Computed values

- monoclinic Mn1 Nb2 Te6 (C2/m): r2SCAN+rVV10 heat of formation -0.48 eV/atom
- orthorhombic Li1 Mo1 O6 P1 (Pbcn): r²SCAN heat of formation -2.29 eV/atom
- monoclinic Mn1 O6 Pr2 Zn1 (C2/m): r2SCAN+U heat of formation -2.84 eV/atom
- CsNa5Au2 (Immm): r²SCAN heat of formation -0.20 eV/atom
- TiW2 (Fmmm): r²SCAN heat of formation -0.01 eV/atom
- tetragonal Co1 Fe3 La2 Si4 (P-4m2): r²SCAN heat of formation -0.52 eV/atom
- Pt9Ga3B4 (P-62c): r²SCAN heat of formation -0.44 eV/atom
- tetragonal Be2 Eu2 Ge1 O7 (P-421m): r²SCAN heat of formation -2.82 eV/atom